According to DFT (PBEsol), AlAs2Ga3Sb2 (Pmm2, orthorhombic) has a frequency of the lowest Γ-point optical mode (negative values denote imaginary frequencies) of 46.54 cm^-1.
According to optB86b-vdW, AlNiPt2 (P4/mmm, tetragonal) (remark: doubtful: the cell and its end members may not have kept one structure) has a NiPt–AlPt mixing energy (P4/mmm endmembers as reference) of -160.5 meV atom⁻¹.
At the SevenNet-0+D3(BJ) (machine-learned potential) level, BrIPb (R-3m, rhombohedral) (pressurized to 3 GPa) (remark: without LO-TO splitting) shows a top zone-centre optical mode of 138 cm^-1.
According to optPBE-vdW, RbSrBiBr6 (P312) has an effective mass of electrons of 0.97 m_0.